crystal; space group; system; experiment; method; remark; result
NbMoWCrN2; P4mm; -; -; SCAN+rVV10; -; "density of states within about 0.4 eV of the Fermi level 0.319 states/eV per atom; spin polarisation near the Fermi level 4.62 %; largest spin moment on one atom 2.093 μB"
trigonal ordered Al0.5In0.5N; No. 156; -; Al0.5In0.5N (alloy, wurtzite, P63mc): optical gap 2.56 eV (film, sputtered on sapphire, degenerate n-type 10^20-10^21 cm-3, Burstein-Moss shifted); LDA (VWN); -; calculated band gap 1.00 eV
monoclinic Sb2TeSe4; No. 12; -; -; HSE06+D3(BJ); doubtful: the cell and its end members may not have kept one structure; energy of mixing from Sb2Te5 and Sb2Se5 in the C2/m structure -52.52 meV/atom
L12 Fe3Ga; -; Sc atom occupying a Ga lattice site (Sc_Ga), substituted fraction x = 1/8; -; DFT (r2SCAN); -; "density of states within about 0.4 eV of the Fermi level 0.474 states/eV per atom; spin polarisation near the Fermi level -49.86 %; net spin moment of the cell 57.27 μB; largest spin moment on one atom 2.557 μB"
SrAgSi; P63/mmc; Ba substituting for Sr, 1 in 8; -; DFT (r2SCAN); -; substitution energy 0.15 eV
tetragonal Ni7Ge2Si; No. 139; -; -; DFT (PBEsol); -; volume 12.0 Å³ per atom
cubic LiZrNiIn; No. 216; neutral Ni vacancy (V_Ni), relative to the pure elements, supercell of 32 atoms; -; DFT (r2SCAN); -; formation energy 2.58 eV
Au3Ag3In2; P3m1; neutral In vacancy (next to 3 Ag and 6 In), 32-atom cell, from the pure elements; -; TM; doubtful: it includes the strain energy of another functional's geometry; formation energy 0.44 eV
orthorhombic GaSBr; No. 31; Al atom occupying a Ga lattice site (Al_Ga), substituted fraction x = 1/8; -; DFT (r2SCAN); doubtful: it includes the strain energy of another functional's geometry; substitution energy -1.15 eV
orthorhombic Pd3Pt9Al4; No. 38; -; -; PET-OMat-S (machine-learned potential); -; formation energy -0.69 eV per atom
rhombohedral Sr2TeBr2; No. 166; two-dimensional crystal, 1-layer; -; HSE06+D3; -; calculated band gap 3.75 eV
hexagonal Ti3Cu4Si2; No. 189; -; -; HSEsol; -; density of states within about 0.4 eV of the Fermi level 0.336 states/eV per atom
monoclinic Cu4Zn2SnPbS8; No. 6; -; -; DFT (PBEsol); -; "density of states within about 0.4 eV of the Fermi level 0.255 states/eV per atom; energy of mixing from Cu2ZnSnS4 and Cu2ZnPbS4 in the Pmn21 structure 1.827 meV/atom"
hexagonal Y10Sn3Te3; No. 189; -; -; MN15-L; -; density of states within about 0.4 eV of the Fermi level 0.757 states/eV per atom
triclinic Ba2Se3; No. 2; (001) slab, 13.0 Å slab; -; DFT (r2SCAN); -; electron affinity 2.34 eV
monoclinic In2Ga5P7; No. 8; Hf atom occupying an In lattice site (Hf_In) (site 2 of 2), substituted fraction x = 1/4; -; r2SCAN+rVV10; -; substitution energy 0.36 eV
tetragonal FeIrO4; No. 109; Mn atom occupying a Fe lattice site (Mn_Fe), substituted fraction x = 1/4; -; vdW-DF-cx; doubtful: it includes the strain energy of another functional's geometry; substitution energy -0.85 eV
orthorhombic FeCo6Ni5; No. 71; (001) slab, 15.5 Å slab; -; DFT (PBEsol); -; "mean distance to the nearest neighbour 2.412 Å; distance between the film's outermost nuclei 13.69 Å; shortest distance between two atoms 2.381 Å"
monoclinic LaRh3; No. 12; -; -; DFT (r2SCAN); -; density of states within about 0.4 eV of the Fermi level 0.925 states/eV per atom
monoclinic ordered VPtS0.5Se3.5; No. 6; neutral antisite S on the Se sublattice (S_Se) (site 7 of 7), 24-site supercell; -; r2SCAN+D3(BJ); -; "mean outward shift of the defect site's first shell of neighbours -0.240 Å; largest shift of a host atom 0.560 Å"
ilmenite-type MgSiO3; -; Ca atom occupying a Mg lattice site (Ca_Mg), substituted fraction x = 1/8; undoped MgSiO3 (enstatite, Pbca): band gap 8.8 eV (300 K, normal-incidence specular reflectance); MS-PBEl; -; "calculated widest gap near the Fermi level 6.328 eV; calculated gap between filled and empty levels 6.328 eV"
Rb4AlIn5; I4mm; -; -; PBEsol+D3(BJ); doubtful: it includes the strain energy of another functional's geometry; energy of mixing from Rb2In3 and Rb2Al3 in the I4/mmm structure 27.97 meV/atom
monoclinic CaTeO4; No. 13; -; -; DFT (r2SCAN); -; "lattice constant a 5.187 Å; lattice constant b 5.835 Å; lattice constant c 5.226 Å"
tetragonal MoPd6Al; No. 123; Ta atom occupying a Mo lattice site (Ta_Mo), substituted fraction x = 1/4; -; DFT (r2SCAN); -; "density of states within about 0.4 eV of the Fermi level 0.457 states/eV per atom; spin polarisation near the Fermi level 40.29 %; net spin moment of the cell 4.054 μB; largest spin moment on one atom 1.260 μB"
Zr2Si; I4/mmm; (001) surface, 7.6 Å film; -; hybrid DFT (HSE06); -; density of states within about 0.2 eV of the Fermi level 0.934 states/eV per atom
tetragonal Mn2IrCo2PdGa2; No. 115; -; -; DFT (r2SCAN); -; "density of states within about 0.4 eV of the Fermi level 0.415 states/eV per atom; spin polarisation near the Fermi level 13.59 %; largest spin moment on one atom 3.568 μB"
orthorhombic CsPO2H2; No. 62; (001) slab, 11.9 Å slab; -; hybrid DFT (HSE06); -; calculated band gap 5.93 eV
V12MnAl3; Pmmm; neutral Al vacancy (site 2 of 2), 32-atom cell; -; r2SCAN+rVV10; -; density of states within about 0.4 eV of the Fermi level 1.132 states/eV per atom
orthorhombic VW2GeSi5; No. 42; -; -; r2SCAN+rVV10; -; calculated band gap 0.00 eV
orthorhombic K2CdSn; No. 63; neutral Cd vacancy (V_Cd), relative to the pure elements, supercell of 32 atoms; -; r2SCAN+D3(BJ); -; formation energy 1.44 eV
MoW3Ru10Cu2; Imm2; -; -; DFT (PBEsol); -; "density of states within about 0.4 eV of the Fermi level 0.767 states/eV per atom; shear modulus (Hill average) 153.9 GPa; Young's modulus (Hill average) 397.6 GPa; highest zone-centre vibration of the computed cell 267.2 cm⁻¹; energy of mixing from W2Ru5Cu and Mo2Ru5Cu in the Amm2 structure 0.042 meV/atom; Poisson's ratio (Hill average) 0.291"
B2 PdCu; Pm-3m; Rh substituting for Cu, 1 in 16; -; MGGAC; doubtful: the average over energy may be far from the value at the Fermi level itself, and can even change the other way; density of states within about 0.4 eV of the Fermi level 0.825 states/eV per atom